With HSE06-D3//r2SCAN+rVV10, we obtain for C2H4 adsorbed on the α-cristobalite SiO2 (101) surface (4.9 single silanols nm⁻²) (associative (non-dissociative) adsorption at 0.61 nm⁻²) (remark: the same calculation in r2SCAN+rVV10 missed its lab check) an adsorption energy (negative if bound) of -0.38 eV. Calculations on CF3COOH(ads) on surface-fluorinated α-phase Al2O3(0001) with 15.3 bridging F per 100 Å² (associative (non-dissociative) adsorption at 0.73 nm⁻²) with rev-vdW-DF2//r2SCAN+rVV10 (remark: not checked against measurements) yield an adsorption energy (negative if bound) of -0.26 eV.